First-principles data

r2SCAN+rVV10 predicts that the band of the Al-O stretch of O bonded to Al, In and Zn (mixed with the skeletal bend at Al bonded to Cl and three O; Zn-O stretch of O bonded to Al, In and Zn; the lower in wavenumber of 2 such; one mode per cell) at the reacting site after the step O-H* + O-AlCl2* → (O)2AlCl* + HCl (earlier: AlCl3 monomer binds at O-H and loses Cl as HCl) on amorphous InGaZnO$_{4}$ surface model (OH coverage = 6.9 nm⁻²) (1.2 nm² cell) (remark: not checked against measurements; one small patch, and a learned potential made the glass; other bonds also changed, which the equation doesn't show; the product may have lower forms) has an infrared intensity per cell for polarization perpendicular to the surface of 21 km/mol. r2SCAN+rVV10 predicts that the band of the antisymmetric C-H stretch of CH3 bonded to N (the higher in wavenumber of 2 such; 2 modes per cell) at the reacting site before the step N-Hf(NH2)(NMe2)2* + NH3 → N-Hf(NH2)2(NMe2)* + HNMe2 (earlier: Hf(NMe2)4 binds at N-H and loses NMe2 as HNMe2, then NH3 replaces the grafted group's NMe2 with NH2, releasing HNMe2) on β-Si3N4(0001) with 6.0 NH2 and 6.0 NH per nm² (1.5 nm² cell) (remark: not checked against measurements) has an infrared intensity per cell for polarization perpendicular to the surface of 5.8 km/mol. PBEsol gives the band of the symmetric Ge-Si stretch of Si bonded to two Ge (one mode per cell) at the reacting site after the step SiH2* → Si* + H2(g) (bridging the two atoms of one dimer (Ge and Ge)) on otherwise H-covered Si(001)-2×1, with its top layer of Ge (2.4 nm² cell) (remark: not checked against measurements; the product may have lower forms; rough, from few k-points) a sum of the two in-plane components of the infrared intensity per cell of 8.8 km/mol. PBEsol gives the band of the Hf-Cl stretch of Cl bonded to Hf (one mode per cell) at the reacting site after the step Zn-O-H* + HfCl4 → Zn-O-HfCl3* + HCl (earlier: ZnMe2 binds at O-H and loses Me as CH4, then H2O replaces the grafted group's Me with OH, releasing CH4) on α-cristobalite SiO$_{2}$(101) surface with 4.9 single silanol groups per nm² (1.6 nm² cell) (remark: not checked against measurements; the product may have lower forms; less sure, as it couples to atoms that were held) an infrared intensity per cell for polarization perpendicular to the surface of 0.8 km/mol. rev-vdW-DF2 predicts that the band of the rock of NH2 bonded to Ga (one mode per cell) at the reacting site after the step N-H* + SiMe3(NMe2) → N-SiMe3* + HNMe2 on GaN(10-10) fully covered with Ga–NH$_{2}$ and N–H groups (one adsorbate per top-layer Ga or N) (1.0 nm² cell) (remark: not checked against measurements; the product may have lower forms) has an infrared intensity per cell for polarization perpendicular to the surface of 0.2 km/mol. PBEsol gives the band of the rock of CH3 bonded to Si (the highest in wavenumber of 3 such; 3 modes per cell) at the reacting site after the step O-H* + SiMe3(NMe2) → O-SiMe3* + HNMe2 on hydroxylated α-Al$_{2}$O$_{3}$(1-102) slab bearing 4.1 terminal and 4.1 bridged OH per square nanometer of surface (1.2 nm² cell) (remark: not checked against measurements; the product may have lower forms) an infrared intensity per cell for polarization perpendicular to the surface of 17 km/mol. r2SCAN+rVV10 gives the band of the symmetric Ru-C stretch of CH bonded to two C and Ru (mixed with the symmetric Mo-Ru stretch of Ru bonded to five C and four Mo; one mode per cell) at the reacting site after the step RuCp2 → Ru(C5H5)* + C5H5* on bare molybdenum (110) substrate (1.1 nm² cell) (remark: not checked against measurements; the product may have lower forms) an infrared intensity per cell for polarization perpendicular to the surface of 0.2 km/mol. r2SCAN+rVV10 predicts that the band of the bend of OH bonded to two Hf (the 3rd highest in wavenumber of 4 such; one mode per cell) at the reacting site after the step O-H* + O-Hf(OH)3* → (O)2Hf(OH)2* + H2O (earlier: HfCl4 binds at O-H and loses Cl as HCl, then H2O replaces the grafted group's Cl with OH, releasing HCl (three times)) on HfO$_{2}$(-111) (monoclinic, hydroxylated, terminal OH 2.3/nm², bridging OH 2.3/nm²) (1.3 nm² cell) (remark: not checked against measurements; the product may have lower forms) has an infrared intensity per cell for polarization perpendicular to the surface of 0.3 km/mol. r2SCAN+rVV10 predicts that the band of the symmetric Pt-C stretch of CH3 bonded to Pt (one mode per cell) at the reacting site after the step Pt(MeCp)Me3 → C9H15Pt* + H* (Pt(MeCp)Me3 dissociates at a C-H bond of the ring's methyl) on bare ruthenium (0001) substrate (1.0 nm² cell) (remark: not checked against measurements; the product may have lower forms) has an infrared intensity per cell for polarization perpendicular to the surface of 12 km/mol. rev-vdW-DF2 gives the band of the rock of CH3 bonded to Si (mixed with the wag of SiH2 bonded to C and Si; 2 modes per cell) at the reacting site after the step SiH3CH3(g) → SiH2CH3* + H* (at the two atoms of one dimer (bare Si and bare Si)) on Si$_{0.5}$Ge$_{0.5}$(001)-2×1 (clean) (2.5 nm² cell) (remark: not checked against measurements; the product may have lower forms) an infrared intensity per cell for polarization perpendicular to the surface of 95 km/mol. r2SCAN+rVV10 predicts that the band of the symmetric W-Cl stretch of Cl bonded to Ir and W (one mode per cell) at the reacting site after the step WCl5 → WCl4* + Cl* on bare Ir(111) (1.0 nm² cell) (remark: not checked against measurements; this method's intensities are noisy here, and weak ones by twofold or more; the product may have lower forms) has an infrared intensity per cell for polarization perpendicular to the surface of 3.3 km/mol. rev-vdW-DF2 gives the band of the bend of CH bonded to two C and W (mixed with the C-C stretch of CH bonded to two C and W; the 4th highest in wavenumber of 7 such; 2 modes per cell) at the reacting site after the step aniline → NHPh* + H* (aniline dissociates at a bond to H) on bare tungsten (110) substrate (1.1 nm² cell) (remark: not checked against measurements; the product may have lower forms) an infrared intensity per cell for polarization perpendicular to the surface of 0.6 km/mol.